Simulation summary

| crystal | symmetry | system | method | remark | result |
|---|---|---|---|---|---|
| Ga3 La4 Ni1 | Pmm2 | Zr atom occupying a La lattice site (Zr$_{\mathrm{La}}$) (9-fold site), 1/16 substitution | hybrid DFT (HSE06) | - | density of states within about 0.4 eV of the Fermi level 0.697 states/eV per atom |
| In2 Ta3 Ti3 | I4mm | - | DFT (r2SCAN) | - | density of states within about 0.4 eV of the Fermi level 0.947 states/eV per atom; energy of mixing from Ti3In and Ta3In in the P4/mmm structure 89.05 meV/atom |
| Ag2 Ba4 Pt1 | P-1 | neutral Ag antisite on the Pt site (Ag$_{\mathrm{Pt}}$), 35 atoms/cell | HSE12s | - | density of states within about 0.4 eV of the Fermi level 0.577 states/eV per atom |
| La5 Ni2 Sb1 | Fmmm | Si atom occupying a Sb lattice site (Si$_{\mathrm{Sb}}$), 1/4 substitution | SOGGA | - | density of states within about 0.4 eV of the Fermi level 1.170 states/eV per atom |
| Mg3 Y2 | P4/mmm | - | WC | - | density of states within about 0.4 eV of the Fermi level 0.867 states/eV per atom |
| S8 Sn2 Ti1 Zr1 | P2/m | P atom occupying a S lattice site (P$_{\mathrm{S}}$) (next to 2 Sn and 1 Ti), 1/16 substitution | rVV10 | - | density of states within about 0.4 eV of the Fermi level 0.254 states/eV per atom |
| Ca2 Cu1 Pt3 | R-3m | Mn atom occupying a Cu lattice site (Mn$_{\mathrm{Cu}}$), 1/4 substitution | hybrid DFT (HSE06) | - | density of states within about 0.4 eV of the Fermi level 0.365 states/eV per atom; spin polarisation near the Fermi level 1.76 %; net spin moment of the cell 4.58 μB; largest spin moment on one atom 4.316 μB |
| NbW3S7Se | Cm | Cl substituting for S (site 4 of 7), 1 in 14 | GFN1-xTB (tight binding) | - | density of states within about 0.4 eV of the Fermi level 0.356 states/eV per atom |
| Al2 Cr1 Mn1 Rh4 | P4/mmm | Ni atom occupying a Cr lattice site (Ni$_{\mathrm{Cr}}$), 1/4 substitution | N12 | - | density of states within about 0.4 eV of the Fermi level 0.674 states/eV per atom; spin polarisation near the Fermi level 55.37 %; net spin moment of the cell 26.37 μB; largest spin moment on one atom 3.492 μB |
| Ge1 Rh1 Sc1 | Pnma | - | vdW-DF3-opt2 | - | density of states within about 0.4 eV of the Fermi level 0.499 states/eV per atom |
| As1 Ni2 Y5 | Fmmm | neutral As-site vacancy (V$_{\mathrm{As}}$), 32 atoms/cell | DFT (r2SCAN) | - | density of states within about 0.4 eV of the Fermi level 0.843 states/eV per atom |
| Pt4 Se10 Sn1 | P-3m1 | neutral Se antisite on the Pt site (Se$_{\mathrm{Pt}}$) (site 2 of 2), 45 atoms/cell | rVV10 | - | density of states within about 0.4 eV of the Fermi level 0.246 states/eV per atom |
| Sr3ScTa2O9 | P-3m1 | neutral Sc-on-Sr antisite (site 1 of 2), 30-atom cell | DFT-PBEsol | - | density of states within about 0.4 eV of the Fermi level 0.329 states/eV per atom |
| Hf1 Ir1 Rh1 Sc1 | F-43m | Ni atom occupying a Rh lattice site (Ni$_{\mathrm{Rh}}$), 1/8 substitution | hybrid DFT (HSE06) | - | density of states within about 0.4 eV of the Fermi level 0.465 states/eV per atom |
| Co1 Sn2 Zr6 | P-62m | neutral Zr-site vacancy (V$_{\mathrm{Zr}}$) (13-fold site), 27 atoms/cell | hybrid DFT (HSE06) | - | density of states within about 0.4 eV of the Fermi level 0.691 states/eV per atom |
| Co4 Cu1 Ni1 | P3m1 | Fe atom occupying a Co lattice site (Fe$_{\mathrm{Co}}$) (site 4 of 8), 4.17% Fe doping | hybrid DFT (HSE06) | doubtful: the cell isn't fully relaxed | density of states within about 0.4 eV of the Fermi level 0.332 states/eV per atom; spin polarisation near the Fermi level -33.54 %; net spin moment of the cell 53.21 μB; largest spin moment on one atom 3.339 μB |
| Ag1 In1 Pd2 Sc4 | R-3m | - | r²SCAN+D3(BJ)-ATM+SOC | - | density of states within about 0.4 eV of the Fermi level 0.705 states/eV per atom |
| Ag5 In1 Zn1 | P4/mmm | - | mTASK | - | density of states within about 0.4 eV of the Fermi level 0.299 states/eV per atom |
| HfSTe | - | Br substituting for S in a sheet, 25% Br | DFT (LDA) | - | density of states within about 0.4 eV of the Fermi level 0.361 states/eV per atom |
| Cu1 Sc4 Zr1 | P4/mmm | Pt atom occupying a Cu lattice site (Pt$_{\mathrm{Cu}}$), 1/4 substitution | DFT (LDA) | - | density of states within about 0.4 eV of the Fermi level 1.393 states/eV per atom |
| LaY5Bi6 | C2/m | Te substituting for Bi (site 2 of 2), 1 in 18 | optB88-vdW | doubtful | density of states within about 0.4 eV of the Fermi level 0.192 states/eV per atom |
| S6 Sn3 Te2 Ti1 | P3m1 | neutral interstitial Te (Te$_{\mathrm{i}}$), 36 atoms/cell | r²SCAN+D3(BJ) | doubtful: the cells may differ in a second way, such as a distortion that only some of them made, so their differences needn't come from the stated change | density of states within about 0.4 eV of the Fermi level 0.355 states/eV per atom |
| C2 Cu1 Sb1 Sc4 | P-6m2 | - | optPBE-vdW | - | density of states within about 0.4 eV of the Fermi level 0.500 states/eV per atom |
| Hf2 S2 Se1 Ta1 Te5 Ti1 | Pm | - | mBEEF | - | density of states within about 0.4 eV of the Fermi level 0.415 states/eV per atom |